## ZnO in F-43m, +2% biaxial strain in the (111) plane
DFT-LDA results
energy difference ΔE with respect to the unstrained lattice: 7.256 meV/atom
mean in-plane stress σ∥ (positive = tensile): 5.024 GPa

## rock-salt NZr, (001) biaxial strain, ε = -2.25%
PET-OMat-S (machine-learned potential) results
energy difference ΔE with respect to the unstrained lattice: 22.69 meV/atom
mean in-plane stress σ∥ (positive = tensile): -14.26 GPa

## MgZnSe2 in R-3m, +3.38% shear strain between [11-20] and [0001]
r²SCAN results
energy difference ΔE with respect to the unstrained lattice: 2.197 meV/atom
shear stress τ: 1.038 GPa

## AsB₂N in P4̄m2, no. 115, ε_biax = +2% in the (001) plane, all other strains zero
r2SCAN+rVV10 results
energy difference ΔE with respect to the unstrained lattice: 11.07 meV/atom
mean in-plane stress σ∥ (positive = tensile): 9.210 GPa

## Al, ε_biax = +1.5% in the (001) plane, all other strains zero
PET-MAD-S 1.6 (machine-learned potential) results
energy difference ΔE with respect to the unstrained lattice: 3.810 meV/atom
mean in-plane stress σ∥ (positive = tensile): 2.498 GPa

## AuCs in Pm3̄m, no. 221, (110) biaxial strain, ε = +2.4%
SevenNet-0 (machine-learned potential) results
energy difference ΔE with respect to the unstrained lattice: 2.571 meV/atom
mean in-plane stress σ∥ (positive = tensile): 0.386 GPa

## rock-salt LaTe, ε_biax = -4.5% in the (111) plane, all other strains zero
MACE-MPA-0 (machine-learned potential) results
energy difference ΔE with respect to the unstrained lattice: 56.30 meV/atom
mean in-plane stress σ∥ (positive = tensile): -6.559 GPa

## GaSb, uniaxial strain ∥ [111]: +1.5%
r²SCAN results
energy difference ΔE with respect to the unstrained lattice: 1.835 meV/atom
uniaxial tensile stress (negative in compression): 1.461 GPa

## tetragonal BaO2 in I4/mmm, +2.4% biaxial strain in the (001) plane, other dimensions held
SevenNet-0 (machine-learned potential) results
energy difference ΔE with respect to the unstrained lattice: 10.34 meV/atom
mean in-plane stress σ∥ (positive = tensile): 3.694 GPa

## AlBNP in P3m1, no. 156, uniaxial strain ∥ [11̄00]: -0.5%
PET-MAD-S 1.6+D3(BJ) (machine-learned potential) results
energy difference ΔE with respect to the unstrained lattice: 0.320 meV/atom
uniaxial tensile stress (negative in compression): -1.770 GPa

## Pd, [110], [001] shear strain component = +3.38%
PET-OMAD-S (machine-learned potential) results
energy difference ΔE with respect to the unstrained lattice: 3.381 meV/atom
shear stress τ: 2.204 GPa

## AlN, uniaxial strain ∥ [112̄0]: -0.75%
rSCAN results
energy difference ΔE with respect to the unstrained lattice: 0.681 meV/atom
uniaxial tensile stress (negative in compression): -2.711 GPa

## wurtzite TeZn, uniaxial strain ∥ [0001]: +2.4%
PET-OMAD-S+D3(BJ) (machine-learned potential) results
energy difference ΔE with respect to the unstrained lattice: 4.209 meV/atom
uniaxial tensile stress (negative in compression): 2.080 GPa

## InP, ε = +2.4% along [110], all other strain components zero
GGA-PBE results
energy difference ΔE with respect to the unstrained lattice: 4.840 meV/atom
uniaxial tensile stress (negative in compression): 2.441 GPa

## zinc-blende AlP in F-43m, -1% biaxial strain in the (001) plane
GFN1-xTB (tight binding) results
energy difference ΔE with respect to the unstrained lattice: 1.392 meV/atom
mean in-plane stress σ∥ (positive = tensile): -1.057 GPa

## AsGa, (111) biaxial strain, ε = +3%
GGA-PBE results
energy difference ΔE with respect to the unstrained lattice: 16.59 meV/atom
mean in-plane stress σ∥ (positive = tensile): 3.694 GPa